Computed values

Compound; System; Functional; Remark; Common logarithm of the net per-site reaction rate in s⁻¹ at 150 °C, competition from other reactions ignored; Common logarithm of the net per-site reaction rate in s⁻¹ at 250 °C, competition from other reactions ignored; Common logarithm of the net per-site reaction rate in s⁻¹ at 350 °C, competition from other reactions ignored; Common logarithm of the net per-site reaction rate in s⁻¹ at 450 °C, competition from other reactions ignored
amorphous SiO2 film surface with an areal OH density of 4.1/nm²; reaction O-H* + hexyne → O-(hexyne·H)* (hexyne = 3-hexyne), 1.45 nm² supercell, gas pressure 10 Pa; transition-state theory on optB88-vdW//r²SCAN+rVV10; "r2SCAN+rVV10 missed its lab check on sticking probabilities; one patch of a glass that a learned potential made; the slab has a lower form"; -6.7; -5.6; -4.9; -4.5